Simulation summary

Crystal	Space group	System	Functional	Calculated energy gap [eV]
VNb<sub>2</sub>TaN<sub>4</sub>	P3m1	-	PBEsol+DMFT	0.00
Ga<sub>5</sub>Ba	-	(10-10) film, approximately 8 Å thick, with Au on the outermost Ga sites	HSE06	0.00